First-principles data

crystal, symmetry, functional, electron effective mass [m_e]
LiVO₂F₂, P2₁/m, DFT (r2SCAN), 2.00
CmTlPo₂, R3̄m, r²SCAN+rVV10, 0.65
Pb₂CuUS₅, Cmc2₁, DFT (r2SCAN), 12.00
Cs₃InO₃, C2/m, r²SCAN+rVV10, 0.44
PaBrCl₃, C2/m, r²SCAN+rVV10, 14.00
Ra₂H₂Te, I4/mmm, r²SCAN+rVV10, 0.42
Eu₂SeI₂, R3̄m, r²SCAN+rVV10, 0.56
KLiSeCl₆, P312, r²SCAN+rVV10, 2.70
KNa₂HfF₈, P2/m, DFT (r2SCAN), 30.00
Ag₄CuF₆, P4/mnc, DFT (r2SCAN), 0.55
UZr₂Se₆, P3̄1m, r²SCAN+rVV10, 3.90
KMnBr₃, Pnma, r²SCAN+U+rVV10, 1.70